Computed values

compound & symmetry & system & method & remark & WF [eV] & expt. \\
\hline
MnFePtNi3 & P4mm & (110) surface, 7.4 Å film & SOGGA & - & 4.74 & - \\
Bi$_{2}$S$_{2}$Se & - & As-for-Se substitution in a sheet, site fraction 1/7 & DFT (PBEsol) & - & 6.20 & - \\
Al$_{4}$Ni$_{2}$PtCo & P4mm & (110) facet, 10.2-Å-thick slab & r2SCAN meta-GGA & - & 4.89 & - \\
Al$_{4}$Ni$_{2}$Ru$_{3}$Nb & Amm2 & (010) facet, 4.2-Å-thick slab & DFT (PBEsol) & - & 4.83 & - \\
Ga$_{5}$NiPdSr & Imm2 & (010) facet, 7.1-Å-thick slab & HSE06 hybrid DFT & - & 3.79 & - \\
RuCoYGe$_{2}$ & I$\bar{4}$m2 & (100) facet, 6.1-Å-thick slab & rev-vdW-DF2 & - & 4.51 & - \\
VW$_{2}$Ta$_{2}$C$_{5}$ & I4/mmm & (110) facet, 8.7-Å-thick slab & HSE06 hybrid DFT & - & 3.92 & - \\
Ag & - & (311) facet, 15.9-Å-thick slab & BLYP & doubtful & 4.05 & Ag (Fm-3m): work function 4.52 eV \\